β-Si3N4(0001) with 6.0 F and 6.0 NH per nm², ligand transfer F* + AlCl(CH3)2 → Cl* + AlF(CH3)2, which hands Cl to a top Si atom (originally bonded to 3 N and 1 F), 1.50 nm² cell / RPBE//r2SCAN+rVV10 (remark: not checked against measurements) / reactant adsorption energy before reaction (negative means binding) 0.07 eV / reaction energy from the separated reactants to the separated products 0.49 eV
non-crystalline Co35Mo65, quenched melt, initial moments set parallel / PBEsol (remark: a learned potential made the glass) / mean on-site moment magnitude 0.01 Bohr magnetons / peak magnitude of the atomic magnetic moments 0.32 Bohr magnetons
amorphous oxide of In and Ga in the atomic ratio 2:1, In atom (bonded to 6 O; 2.99 Å from the defect) at interstitial H (charge -1; as a hydroxyl; nearest metals Ga at 2.5 Å, In at 2.7 Å, In at 2.8 Å, In at 3.0 Å and In at 3.1 Å) / r²SCAN (remark: such values missed their lab check, which had only other elements; a learned potential made the glass; it may ionize in a larger cell; metals trap two of the electrons, and in HSE06 such forms are almost never as stable as charge +1; includes a lasting rearrangement of the glass) / C_Q (e²qQ/h) of ¹¹⁵In 318 MHz / quadrupolar asymmetry 0.17
hydroxylated anatase TiO2(001), OH_t density = 4.7 nm⁻² (t = terminal), reaction O-H* + ZrCl4 → O-ZrCl3* + HCl (first ligand exchange), slab model with a 1.28 nm² lateral cell / transition-state theory on HSE06-D3(BJ)//r2SCAN+rVV10 (remark: r2SCAN+rVV10 missed its lab check on barriers) / log k (base 10, s⁻¹) referenced to the adsorbed state, T = 100 °C 3.9 / log k (base 10, s⁻¹) referenced to the adsorbed state, T = 200 °C 5.8 / log k (base 10, s⁻¹) referenced to the adsorbed state, T = 300 °C 7.0 / log k (base 10, s⁻¹) referenced to the adsorbed state, T = 400 °C 7.8
surface-hydroxylated m-ZrO2(-111) (4.5 OH_br/nm²), surface Zr atom (bonded to 6 O and H; 1.3 Å below the adsorbate-free surface's top heavy atom) beside the adsorbed product of the step O-H* + SiH2Cl2 → O-SiH2Cl* + HCl, adsorbed at a surface density of 0.75 × 10¹⁴ per cm² / PBEsol ΔSCF on r2SCAN+rVV10 geometries (remark: its lab check passed, but had no case like this; the product may have lower forms; less sure for a transition metal in a compound) / Zr 3d5/2 relative binding energy (substrate line set to zero) 0.10 eV
non-crystalline In–Ga–Zn oxide with [In]:[Ga]:[Zn] = 1:2:1, O atom (bonded to 4 In and 1 Ga at 2.10 to 2.61 Å), quenched sample no. 7, free of defects / r2SCAN with semicore states (remark: such values missed their lab check; a learned potential made the glass) / ¹⁷O quadrupole coupling C_Q (eQV_zz/h) 1.92 MHz
cubic Ir (space group Fm-3m, no. 225), cobalt as a solute on the (111) face, cobalt adatom in a threefold fcc hollow of the terrace, coverage of one atom per 8.1 Å of step, on unreconstructed vicinal (332) with terraces of width 12.5 Å and close-packed B steps exposing triangular microfacets / PBEsol / height relative to the unrelaxed terrace 1.69 Å / shortest Co-Ir interatomic distance 2.36 Å
gas-phase ion-pair formation e⁻ + Hf(NH2)2(NMe2) → Hf(NH2)2⁻ + NMe2⁺ (rearranged) + e⁻ / B2GP-PLYP-D3(BJ)//ωB97X-D3(BJ) (remark: not checked against measurements) / E_th (thermochemical, 0 K) 9.52 eV
Ru (space group P63/mmc), ordered alloy with Pb on 1 of 16 Ru sites, neutral Ru15Pb cell of symmetry P-6m2, in tension along [0001], other stresses relaxed / RPBE / Cauchy stress at 1% tensile strain 3.89 GPa / Cauchy stress at 2.5% tensile strain 9.25 GPa / Cauchy stress at 5% tensile strain 16.9 GPa / Cauchy stress at 7.5% tensile strain 22.5 GPa / Cauchy stress at 8.8% tensile strain 24.3 GPa / Cauchy stress at 10% tensile strain 25.1 GPa
non-crystalline In–Ga–Zn oxide with [In]:[Ga]:[Zn] = 1:3:2, O atom (bonded to 3 Ga; 3.63 Å from the defect) at interstitial H (charge +1; as a hydroxyl; nearest metals Ga at 2.4 Å, Zn at 2.6 Å, In at 3.0 Å, Ga at 3.1 Å and Zn at 3.3 Å) / r²SCAN (remark: such values missed their lab check; a learned potential made the glass) / ¹⁷O quadrupole coupling C_Q (eQV_zz/h) 5.83 MHz / quadrupolar asymmetry 0.11
zinc blende SiGe, substitutional Fe on the Si site, an ordered alloy, charge -2, spin 2, about Td symmetry, nucleus: Ge with 4 Si at 2.40 Å, 9.09 Å from the atom with the most spin, mean of 12 alike / r2SCAN on HSE06 geometries (remark: the isotropic part lacks core polarization) / ⁷³Ge Fermi contact hyperfine interaction 1.14 MHz / ⁷³Ge anisotropic hf coupling A_aniso (A∥ = A_iso + 2A_aniso) -0.02 MHz
monoclinic HfO2 (space group P21/c), In on Hf's site next to interstitial Cu, charge +1, spin 1/2, about C1 symmetry, nucleus: O with 1 Cu at 1.91 Å and 3 Hf at 2.13 to 2.20 Å, 1.91 Å from the atom with the most spin / r2SCAN on HSE06 geometries / ¹⁷O nuclear quadrupole coupling e²Qq/h -3.28 MHz / spin-up minus spin-down electron count in the atom's Voronoi cell 0.100 electrons
the gas-phase protolysis CoCl2 + CH3CH(CH3)OH → Co(CH3CH(CH3)O)Cl + HCl / ωB97X-D3(BJ) / distance between the Co and Cl atoms of the reacting bond in the first reactant 2.09 Å / Co–Cl Mayer bond order in the first reactant (reacting bond) 1.13 / Hirshfeld atomic charge on cobalt in reactant 1 0.44 e / internuclear distance of the reacting H–O bond in the second reactant 0.96 Å / MBO of the reacting H–O bond in reactant 2 0.98
amorphous oxide of Ga and Zn in the atomic ratio 2:1, O atom (bonded to 3 Ga and 1 Zn; 2.40 Å from the defect) at an O vacancy with one H 3.0 Å away (charge -1; as H on metal; the missing O was bonded to 2 Ga and 2 Zn; the metals nearest to the vacant site are Ga at 1.1 Å, Ga at 1.7 Å, Zn at 2.5 Å, Ga at 3.2 Å and Zn at 3.4 Å) / HSE06 on r2SCAN geometries (remark: such values missed their lab check; a learned potential made the glass; metals trap two of the electrons; includes a lasting rearrangement of the glass) / ¹⁷O quadrupole coupling C_Q (eQV_zz/h) 2.60 MHz
N-on-O substitution at the (101) wall between head-to-tail 90° domains in tetragonal PbTiO3, net defect charge -1, site x = 0.5, y = 0, z = 0.5 in the nonpolar parent's cell, 89 Å² of domain boundary per defect / r2SCAN on r2SCAN+rVV10 geometries (remark: not checked against measurements; the periodic cell distorts the wall's potential step; uncorrected for its images' field, which can attract the wall; a lower bound) / overall barrier to wall passage through the defect, lower-barrier direction 0.103 eV / overall activation energy for the domain wall to cross the defect, harder direction 0.146 eV
aluminum (111) (clean starting surface, added oxygen coverage 4.8 nm⁻²), recoil ejection of Al from the surface, kick along the outward normal to Al, 8 Al-Al and 2 Al-O bonds to the surface, 0.70 Å below the highest atom, 0.83 nm² cell at 0 K / RPBE on r2SCAN geometries (remark: the same calculation in r2SCAN missed its lab check on differences between elements' cohesive energies) / neutral Al removal energy at frozen geometry 5.17 eV
AlN, pair made of substitutional Si on the Al site and the N vacancy, charge -1, spin 1/2, about Cs symmetry, nucleus: Si with 3 N at 1.83 to 1.87 Å, part of the defect, 2.78 Å from the atom with the most spin / DD-PBE0 on HSE06 geometries / spin-up minus spin-down electron count in the atom's Voronoi cell 0.077 electrons
(101) surface of α-cristobalite SiO2 with 4.9 Q³ silanols/nm², band of the O-H stretch of OH bonded to Hf and Si (one mode per cell) at the reacting site after the step O-Hf(OMe)3* + H2O → O-Hf(OH)(OMe)2* + MeOH (earlier: Hf(OMe)4 monomer binds at O-H and loses OMe as MeOH), computational cell 1.6 nm² in area / PBEsol (remark: not checked against measurements; the product may have lower forms) / out-of-plane IR intensity per cell 19 km/mol
gas-phase reaction RhF6 + CH3CH2OH → Rh(CH3CH2O)F5 + HF / PW6B95-D3(BJ)//ωB97X-D3(BJ) (remark: the same calculation in ωB97M-V missed its lab check on activation energies; spin-contaminated) / doublet-path TS enthalpy at 298 K, elementary step 1 of 2, from separated reactants -90.7 kJ mol⁻¹
the gas-phase dissociative electron attachment e⁻ + BMe2Ph → BMe2⁻ + Ph / CCSD(T)//ωB97X-D3(BJ) (remark: not checked against measurements) / E_th (thermochemical, 0 K) 4.84 eV
gaseous SiOCl2, name: dichlorooxosilicon / binary-encounter-Bethe (BEB) theory on G0W0 levels//ωB97X-D3(BJ) (remark: not checked against measurements) / electron kinetic energy at the ionisation cross-section peak (E_peak) 76 eV
OH-terminated GaN(0001) with H2O replacing OH on one in four of the top Ga atoms, reacted hexafluoroacetylacetone (enol) (split into C5HF6O2 (with no bond to the surface) and H (on O)), adsorbed at a surface density of 0.95 × 10¹⁴ per cm² / r2SCAN on r2SCAN+rVV10 geometries (remark: the slab has an unscreened polarization field; the surface is metastable, as it has a lower form; other products may be lower) / adsorption-induced vacuum level shift ΔE_vac (relative to the surface without adsorbate) 0.54 eV
gas-phase ligand exchange Rh(C2H4)2(acac) + SiH3N(CH3)2 → Rh(N(CH3)2)(C2H4)2 + SiH3OC(CH3)(CHC(CH3)(O)), acac: acetylacetonate / transition-state theory with Eckart tunneling on ωB97M-V//ωB97X-D3(BJ) (remark: not checked against measurements; in ωB97M-V at 300 °C it's limited by the products' separation, so only an upper bound) / common logarithm of the limiting high-pressure reaction probability per collision at 100 °C -21.3 / common logarithm of the limiting high-pressure reaction probability per collision at 200 °C -16.6 / common logarithm of the limiting high-pressure reaction probability per collision at 300 °C -13.6 / common logarithm of the limiting high-pressure reaction probability per collision at 400 °C -12.1
4H-SiC, substitutional Au on the Si site, 4H polytype, charge +1, spin 1, on the hexagonal site of Si, about Cs symmetry, nucleus: Si with 4 C at 1.86 to 1.88 Å, 1.86 Å from the atom with the most spin, mean of 2 alike / PBEsol on HSE06 geometries (remark: the ground state is unsure; the isotropic part lacks core polarization) / isotropic ²⁹Si hyperfine parameter A_iso 4.56 MHz / axial component b of the ²⁹Si hyperfine tensor (A∥ = a + 2b) -0.27 MHz